crystal	symmetry	system	theory	remark	result	experiment
Mg4Se3S	R3m, No. 160	-	DFT-r2SCAN	-	volume per atom 25 Å³ per atom	-
Hf2BN	Cmcm, No. 63	-	DFT-r2SCAN	-	ΔE_f -1.3 eV atom⁻¹	-
BIBO (BiB3O6)	-	-	DFT-r2SCAN	-	theoretical density 4.93 g/cm³; signed distance to the hull of all other phases (positive above) 12 meV/atom; cohesive energy E_c 6.09 eV atom⁻¹	density = 5.033 g/cm³ (α, single crystal)
Th2CI3	C2/m	(40-1) surface	DFT-r2SCAN	-	work function φ 3.6 eV	-
Cu2ZnGeTeS3	P1	-	r2SCAN+rVV10	-	theoretical density 5.02 g/cm³; signed distance to the hull of all other phases (positive above) 48 meV/atom; cohesive energy E_c 3.66 eV atom⁻¹	-
Sc6GeSe5 (10-1)	C2/m, No. 12	-	DFT-PBEsol	-	work function φ 3.3 eV	-
Ca3Fe2Zr2SiO12	I41/acd	(110) surface	DFT-r2SCAN	may be polar	surface energy γ 1.5 J/m²	-
Hf6CN2	P-31m, No. 162	-	DFT-r2SCAN	-	ΔE_f -1.2 eV atom⁻¹	-